Crystal & Space group & Case & Functional & Remark & Result \\
\hline
trigonal scandium carbide (Sc3C2) & #164 & - & r2SCAN+SOC & - & density of states within about 0.2 eV of the Fermi level 0.326 states/eV per atom \\
rhombohedral WNb intermetallic & #146 & - & GGA-PBEsol & - & density of states within about 0.2 eV of the Fermi level 0.911 states/eV per atom \\
Mn2N & P63/mmc & at 4 GPa & GGA-PBEsol & - & volume 8.4 Å³ per atom \\
monoclinic Na2LaSbTe4 & #10 & - & GGA-PBEsol & doubtful & static dielectric constant 37.8 \\